crystal  symmetry  system  method  result
Hf3RhCo2  P4/mmm  -  r2SCAN  mean density of states in a window of roughly ±0.2 eV centred on E_F 0.548 states/eV per atom; DOS spin polarization near E_F 45.07 %; highest spin moment of any atom 1.511 Bohr magnetons
ZnVO3  Pnma  (001) surface, 10.1 Å film  AM05  mean density of states in a window of roughly ±0.2 eV centred on E_F 0.344 states/eV per atom; DOS spin polarization near E_F 97.74 %; highest spin moment of any atom 1.333 Bohr magnetons
Ta2WMn  -  thin film exposing the (100) face, slab thickness ca. 9 Å, Miller indices {110} in the underlying cubic lattice, Re substitution at the outermost Mn positions  r2SCAN  mean density of states in a window of roughly ±0.2 eV centred on E_F 0.713 states/eV per atom
TiRh2Sn  I4/mmm  -  PBEsol  mean density of states in a window of roughly ±0.2 eV centred on E_F 0.582 states/eV per atom; Fermi-surface average of v_F 2.476 10⁵ m/s; G_VRH 79.83 GPa; polycrystalline Young's modulus (Hill) 212.2 GPa; single-crystal elastic constant C11 269.9 GPa; single-crystal elastic constant C12 173.5 GPa
TiAu  -  thin film exposing the (100) face, approximately 14 Å thick, with Pt on the outermost Au sites  r2SCAN  mean density of states in a window of roughly ±0.2 eV centred on E_F 0.905 states/eV per atom; DOS spin polarization near E_F 39.32 %; highest spin moment of any atom 0.924 Bohr magnetons
PtVMoSe6  #8  -  r2SCAN+rVV10  mean density of states in a window of roughly ±0.2 eV centred on E_F 0.297 states/eV per atom
L12 TiIr3  #221  -  vdW-DF-C09  mean density of states in a window of roughly ±0.2 eV centred on E_F 0.687 states/eV per atom; Fermi-surface average of v_F 4.839 10⁵ m/s
Sc6CN2  -  thin film exposing the (100) face, ~14 Å thick, indexed on the ordered crystal's axes, outermost Sc replaced by Ga  LDA  mean density of states in a window of roughly ±0.2 eV centred on E_F 0.444 states/eV per atom